We ran MS0 on InGa2Al2P5 (Cm) and found that its hole conductivity effective mass (directional harmonic mean) is 0.329 m0.

We ran BLYP on Bi1 La1 Ni1 (110) (F4̄3m) (4.7 Å slab) and found that its calculated direct band gap is 0.433 eV.